Task: estimate the GGA-PBE result for an Au_i (q = 0) center in Cu3Au-type Au3Pd (32-atom cell, Pd-rich).
Answer: formation energy 4.01 eV

Q: What does MACE-MPA-0 (machine-learned potential) give for a neutral N interstitial in HfSi5N8 (I-4) (28-atom cell, from the pure elements)?
A: The formation energy is 2.12 eV.

Q: What does PW91 give for a v_H (q = 0) center in caesium calcium hydride (CsCaH3) (R-3m, rhombohedral) (under -1% of biaxial strain in the (111) plane (on the ordered crystal's own axes), 45-atom cell, from the pure elements) (remark: doubtful: it includes the strain energy of another functional's geometry)?
A: The formation energy is 1.76 eV.

Q: What does LDA give for a Sc_Al (q = 0) center in Al2CdSc4Mg (R-3m, rhombohedral) (32-atom cell, from the pure elements)?
A: The formation energy is 2.02 eV.

Q: What does PET-OMAD-S (machine-learned potential) give for a neutral W-on-Mo antisite in WMoSe2Te2 (P3m1) (24-atom cell, from the pure elements) (remark: doubtful: it includes the strain energy of another functional's geometry)?
A: The formation energy is 0.50 eV.

Q: What does PBE+D3(BJ) give for a S_Sn (q = 0) center in SnTiS3Se (P3m1, trigonal) (24-atom cell, from the pure elements)?
A: The formation energy is 1.96 eV.

Q: What does GGA-PBE give for a Si_C (q = 0) center in CSi3 (P-4m2, tetragonal) (32-atom cell, C-rich)?
A: The formation energy is -0.92 eV.

Task: estimate the revPBE result for a Hf_Zr (q = 0) center in TiHfZr2O8 (Immm, orthorhombic) (36-atom cell, from the pure elements) (remark: doubtful: it includes the strain energy of another functional's geometry).
Answer: formation energy -0.10 eV

Q: What does r2SCAN+SOC give for a v_Si (q = 0) center (next to 5 Si and 5 W) in MoW2Si6 (C2/m, monoclinic) (27-atom cell, from the pure elements) (remark: doubtful: it includes the strain energy of another functional's geometry)?
A: The formation energy is 2.82 eV.

Task: estimate the SCAN result for a neutral Na vacancy in NaLiPt4 (F-43m) (24-atom cell, from the pure elements) (remark: doubtful: it includes the strain energy of another functional's geometry).
Answer: formation energy 2.73 eV

Q: What does LDA give for a neutral Sb vacancy (next to 4 Se and 2 Te) in BiSbSeTe2 (P1) (30-atom cell, from the pure elements)?
A: The formation energy is 1.75 eV.

Q: What does GGA-PBEsol give for a H_i (q = 0) center in chromium trifluoride (CrF3) (R-3c, rhombohedral) (32-atom cell, Cr-rich)?
A: The formation energy is 1.12 eV.

Q: What does MACE-MPA-0 (machine-learned potential) give for a P_Ga (q = 0) center (site 2 of 3) in Ga6P3Sb2As (P1, triclinic) (48-atom cell, from the pure elements)?
A: The formation energy is 1.76 eV.

Task: estimate the GGA-PBE result for a v_Zn (q = 0) center (site 1 of 2) in Zn2CdMgS4 (P3m1, trigonal) (32-atom cell, from the pure elements).
Answer: formation energy 4.10 eV

Q: What does GGA-PBEsol give for an O_i (q = 0) center in A-type yttrium(III) oxide (30-atom cell, O-rich)?
A: The formation energy is 0.42 eV.

Task: estimate the GGA-PBEsol result for a v_Al (q = 0) center in AlInSc2O6 (R3, rhombohedral) (40-atom cell, from the pure elements).
Answer: formation energy 12.50 eV